Computed values

AgNiO2, (001) surface slab, slab thickness of about 7 Å, indexed in the ordered cell, Ag atoms nearest the surface replaced with Na; PBEsol; average nearest-neighbour interatomic distance 1.936 Å; thickness d from the bottommost to the topmost atom 5.447 Å; distance from a substituted site to the nearest host atom in the film 2.203 Å
trigonal MgCd3SeTe3 [P3m1], (11-20)-oriented surface, 9.0 Å slab; HSE06; average nearest-neighbour interatomic distance 2.708 Å; separation of the film's two opposite outermost atomic planes 7.461 Å; minimum distance between any two atoms 2.576 Å
monoclinic TiVO4 [C2/m], (001)-oriented surface, 18.5 Å slab; HSE06; average nearest-neighbour interatomic distance 1.802 Å; separation of the film's two opposite outermost atomic planes 18.46 Å; minimum distance between any two atoms 1.553 Å
tetragonal MgAgCu2 [I4/mmm], (100)-oriented surface, 7.7 Å slab; r2SCAN; average nearest-neighbour interatomic distance 2.627 Å; separation of the film's two opposite outermost atomic planes 6.111 Å; minimum distance between any two atoms 2.582 Å
monoclinic KGeF2Cl [P21/m], (010)-oriented surface, 11.7 Å slab; HSE06; average nearest-neighbour interatomic distance 2.102 Å; separation of the film's two opposite outermost atomic planes 11.68 Å; minimum distance between any two atoms 1.810 Å
orthorhombic Hf3ZrCo2 [Pmc21], (110)-oriented surface, 7.6 Å slab; PBEsol; average nearest-neighbour interatomic distance 2.487 Å; separation of the film's two opposite outermost atomic planes 6.345 Å; minimum distance between any two atoms 2.400 Å
Hf2AlC MAX phase [P63/mmc], (11-20) surface, 8.1 Å film; r2SCAN; average nearest-neighbour interatomic distance 2.313 Å; separation of the film's two opposite outermost atomic planes 6.460 Å; minimum distance between any two atoms 2.130 Å
monoclinic PbHfO3 [P21/m], (010)-oriented surface, 8.6 Å slab; HSE06; average nearest-neighbour interatomic distance 2.104 Å; separation of the film's two opposite outermost atomic planes 7.604 Å; minimum distance between any two atoms 1.946 Å
monoclinic Mn2Pd6Ag [C2/m], (001)-oriented surface, 7.8 Å slab; r2SCAN (remark: not the ground state); average nearest-neighbour interatomic distance 2.673 Å; separation of the film's two opposite outermost atomic planes 6.778 Å; minimum distance between any two atoms 2.657 Å
tetragonal MgPt2Al [P4/mmm], (110)-oriented surface, 8.2 Å slab; r2SCAN; average nearest-neighbour interatomic distance 2.609 Å; separation of the film's two opposite outermost atomic planes 6.543 Å; minimum distance between any two atoms 2.483 Å
monoclinic SrSb2 [P21/m], (010)-oriented surface, 8.7 Å slab; PBEsol; average nearest-neighbour interatomic distance 2.987 Å; separation of the film's two opposite outermost atomic planes 6.954 Å; minimum distance between any two atoms 2.824 Å
trigonal NiAgCu2In2 [P3m1], (11-20)-oriented surface, 8.8 Å slab; r2SCAN; average nearest-neighbour interatomic distance 2.622 Å; separation of the film's two opposite outermost atomic planes 7.234 Å; minimum distance between any two atoms 2.575 Å
KSrSb [P63/mmc], (10-10) surface, 20.0 Å film; r2SCAN; average nearest-neighbour interatomic distance 3.351 Å; separation of the film's two opposite outermost atomic planes 18.50 Å; minimum distance between any two atoms 3.238 Å
monoclinic BaSiSe3 [C2/m], (001)-oriented surface, 10.7 Å slab; HSE06; average nearest-neighbour interatomic distance 2.451 Å; separation of the film's two opposite outermost atomic planes 8.174 Å; minimum distance between any two atoms 2.204 Å
tetragonal AgGa2AsSe2 [I-4m2], (100)-oriented surface, 4.0 Å slab; r2SCAN; average nearest-neighbour interatomic distance 2.376 Å; separation of the film's two opposite outermost atomic planes 3.158 Å; minimum distance between any two atoms 2.279 Å
ScIBr [P21/m], sheet, 4 layers; r²SCAN+D3(BJ); average nearest-neighbour interatomic distance 2.783 Å; thickness d from the bottommost to the topmost atom 24.37 Å; mean interlayer d-spacing 6.891 Å